DFT results

Compound  Symmetry  Functional  Magnetic moment [μB per atom]
FeCrO4  Pc  r²SCAN+U  0.00
Bi₂OClF₃  C2/m  DFT-r2SCAN  0.00